First-principles data

Compound  Space group  Case  Theory  Remark  Result
Hf3Rh2Co  P4/mmm  -  rev-vdW-DF2  doubtful: it includes the strain energy of another functional's geometry  formation energy per atom -0.71 eV/atom
Al3Ir2La  Cmcm  neutral lanthanum antisite on the iridium site, 24-atom supercell, referenced to the pure elements  DFT-r2SCAN  -  formation energy 4.33 eV
Fe5B2Si  I4/mcm  silver substitutional on silicon, site fraction 1/4  r2SCAN+rVV10  doubtful: it includes the strain energy of another functional's geometry  substitutional energy 3.48 eV
Cd2Ba  Imma  lanthanum substitutional on barium, site fraction 1/8  r2SCAN+SOC  -  average DOS within approximately ±0.4 eV of the Fermi level 0.763 states/eV per atom
Ti7Nb3Ga3Sb3  P-62m  neutral Ga-on-Sb antisite, 32-atom cell  DFT (LDA)  -  average DOS within approximately ±0.4 eV of the Fermi level 0.891 states/eV per atom
vacancy-ordered double perovskite ZrRb2Cl6 (1 1 1)  Fm-3m  t_film = 5.8 Å  DFT-r2SCAN  -  valence band maximum below the vacuum level 7.32 eV
AuPtCuCa6  P312  -  DFT (LDA)  -  average DOS within approximately ±0.4 eV of the Fermi level 0.577 states/eV per atom
CaLa2Zn  Immm  -  PET-OMat-S (machine-learned potential)  -  lowest optical phonon frequency at Γ (imaginary shown as negative) 37.44 cm⁻¹
AuAgK4P2  C2/m  neutral phosphorus vacancy, simulation box of 32 atoms  DFT-r2SCAN  doubtful: the moment doesn't fit the electron count, so bands are partly filled on this k-mesh  net spin magnetic moment per cell 0.850 μ_B; maximum site-projected spin moment 0.036 μ_B
MoReS4  Pm  -  HSE06+D3(BJ)  -  theoretical electronic gap between occupied and empty levels 0.699 eV
Zn2Cu2Au2Pd (0 0 1)  C2/m  t_film = 18.8 Å  PET-OMAD-S (machine-learned potential)  -  γ_surf 1.54 J m-2
LaSeO3F  P-1  -  DFT-PBEsol  -  lowest optical phonon frequency at Γ (imaginary shown as negative) 36.43 cm⁻¹
ZnAu4Sr2Si3  P-4m2  neutral silicon antisite on the gold site (site 1 of 3), 30-atom supercell, referenced to the pure elements  DFT-HSE06  doubtful: it includes the strain energy of another functional's geometry  formation energy 0.70 eV
Cd4MgS3Te2 (1 0 0)  I-4m2  t_film = 4.3 Å  DFT-HSE06  -  valence band maximum below the vacuum level 5.92 eV
Be4SbAsN6  Cm  -  r2SCANh  -  V/N 9.1 Å³/atom
SnMgO2  Aem2  neutral tin vacancy, 32-atom supercell, referenced to the pure elements  rVV10  -  formation energy 0.87 eV
SrBaGe3 (0 0 1)  Cmcm  t_film = 8.4 Å  DFT-PBEsol  -  workfunction 3.22 eV
Ti2CPb  C2/m  -  DFT-PBEsol  -  V/N 15.4 Å³/atom
TaCoNi2  I-4m2  -  DFT-PBEsol  -  c13 204.2 GPa; c33 350.7 GPa; c44 136.7 GPa; Poisson's ratio νH in the Hill approximation 0.317; longitudinal wave velocity of the polycrystalline aggregate 5.598 km s⁻¹; polycrystalline shear wave velocity 2.899 km s⁻¹
PoSe3  Im-3m  -  DFT-PBEsol  -  average DOS within approximately ±0.4 eV of the Fermi level 0.594 states/eV per atom; highest Γ-point phonon frequency of the simulation cell 163.4 cm⁻¹
SnTaSe4  C2/m  atomically thin sheet, number of layers: 1  rVV10  -  cleaving energy 0.42 J m-2
Pt3Ni2CuAl9  P3m1  Ga substituting for Pt (site 1 of 3), 1 in 9  MACE-MPA-0 (machine-learned potential)  -  substitutional energy 2.65 eV
L12 AuCu3  Pm-3m  (311) surface, 5.6 Å film  DFT-HSE06  doubtful: it includes the strain energy of another functional's geometry  γ_surf 1.41 J m-2
2H-CuYO2  -  -  DFT-r2SCAN  -  V/N 15.3 Å³/atom
PtS2Cl2  C2/m  sheet, 3 layers  rVV10  -  EA 6.27 eV
Pt2Co3Ni2Al7  P2/m  -  DFT-r2SCAN  -  net magnetization 0.25 μB per atom
AlGa5As2Sb4  Pm  -  SG4  -  formation energy per atom -0.12 eV/atom
ZrTiTe4  P2/m  Fe substituting for Ti, 1 in 4  HISS  doubtful: the k-mesh, or the interpolation on it, may be too coarse  net spin magnetic moment per cell 3.25 μ_B; maximum site-projected spin moment 3.474 μ_B
Rh12Pt2Co  I4/m  -  DFT-PBEsol  -  V/N 13.5 Å³/atom
PtGeS2Se  C2/m  -  DFT-HSE06  -  theoretical largest energy gap near the Fermi level 1.817 eV; theoretical electronic gap between occupied and empty levels 1.817 eV
Zn6SSe2Te3  Pm  neutral Se interstitial, 24-atom cell, from the pure elements  SevenNet-l3i5+D3(BJ) (machine-learned potential)  -  formation energy 1.45 eV
CdHgSSe  P3m1  -  Stillinger-Weber (force field)  -  c44 25.76 GPa; Poisson's ratio νH in the Hill approximation 0.287; longitudinal wave velocity of the polycrystalline aggregate 3.782 km s⁻¹; polycrystalline shear wave velocity 2.066 km s⁻¹; Debye temperature from elastic constants 230.2 K